[PBEsol] GaP (P-6m2): formation energy = 0.1 eV/atom [experiment: GaP (sphalerite, F-43m): formation enthalpy -24.4 kcal/mol (298 K, dissociation pressure)]